Calculated properties

## thermal ALD of HfSi on Si-terminated HfSi(210) (axes b < c < a) from HfCp2Cl2, then SiH3Cl, doses: 10 Pa for 2 s then 100 Pa for 10 s, with 5 s purges
a mean-field microkinetic model on RPBE//rev-vdW-DF2 (worse than guessing on published processes) results
remark: this model missed its lab check; the model has no sink for the precursor's carbon, so any that stays limits growth; no growth of HfSi, with solid SiC favoured; that may be false, as this functional puts deposition too far uphill; not yet steady
net Hf growth per cycle at 400 °C: 0.00 atoms/nm²
net Si growth per cycle at 400 °C: 0.0090 atoms/nm²

## thermal ALD of HfN on Hf/N-terminated HfN(100) from Hf(N(CH3)2)3Cp, then N2H4, doses: 10 Pa for 2 s then 100 Pa for 10 s, with 5 s purges
a mean-field microkinetic model on RPBE//rev-vdW-DF2 (worse than guessing on published processes) results
remark: this model missed its lab check; the model lacks some of a nitride's states, so a lack of growth may be false; growth from the precursor alone may be false; the model has no sink for the precursor's carbon, so any that stays limits growth; saturation is unsure, as dense layers rebuild the surface; no growth of HfN; that may be false, as this functional puts deposition too far uphill
net Hf growth per cycle at 400 °C: 0.00 atoms/nm²
net N growth per cycle at 400 °C: 0.00 atoms/nm²